D03 trimanganese silicide | SCAN | a-axis length 5.623 Å [experiment: a = 5.726 Å (DO3, powder, X-ray diffraction)]